Simulation summary

compound  space group  system  functional  remark  electron affinity [eV]  measured
B2CSe  -  free-standing 2D crystal  PBEsol  doubtful  2.50  -
WSSe  -  neutral S-on-Se antisite in a sheet, 36-atom cell  PBE  doubtful  3.43  -
zinc-blende AlP  -  (110) surface, 5.8 Å film  PBE  -  5.14  -
MgAl2H8  P-3m1  free-standing 2D crystal, 3 layers  r2SCAN+D3(BJ)  -  2.86  -
CuPt-ordered InGaP2  R3m  (11-20) surface, 6.0 Å film  PBE  -  4.78  -
WTiO4  P21/c  (001) surface, 5.0 Å film  PBE  -  4.41  -
InN  -  (10-10) thin film, about 12 Å thick, with Ga for the outermost In  PBEsol  -  5.13  -
SiGe  C2/m  (100) surface, 12.8 Å film, hydrogen-capped  PBEsol  -  3.72  -
CdHgSe2  P3m1  (11-20) surface, 8.7 Å film  PBEsol  -  4.53  -
TiO2-B  -  (100) surface, 11.7 Å film  HSE06  -  4.23  TiO2 (phase not stated): electron affinity 4 eV
SnZnSe2  R3m  free-standing 2D crystal, 2 layers  PBE+D3(BJ)  doubtful  5.59  -
WMoS4  Pm  sheet, 1 layer  PBE+D3(BJ)  -  4.03  -
In2GaAlAs3P  Cm  (010) surface, 6.2 Å film  PBEsol  -  4.78  -
Ga2Al3P5  Cm  (010) surface, 3.9 Å film  PBEsol  -  3.85  -
SnGeO4  P21/c  (001) surface, 4.9 Å film  PBEsol  -  6.30  -
Ti2Sn3S10  C2/m  sheet, 1 layer  PBE+D3(BJ)  -  5.49  -